The (110) facet of MoRuAl (I4mm) (8.3-Å-thick slab) was studied in r2SCAN+SOC, where its γ_surf equals 2.55 J/m². Within r2SCAN+SOC, the (10-10) facet of Hf2N (P-3m1) (16.7-Å-thick slab) is found to have a density of states within about 0.2 eV of the Fermi energy of 0.795 states/eV per atom.